Calculated properties

* [Ru(NO3)2(H2O)4]⁺ cation in water, octahedral, doublet, ligand bound by 2 O; ligand, in any protonation state: nitrate: B3LYP-D4/C-PCM with 12 explicit outer waters mean bond length from Ru to the ligand's O 2.039 Å, mean bond length from Ru to water 2.057 Å, number of hydrogen bonds donated to the outer waters 6, number of hydrogen bonds accepted from the outer waters 2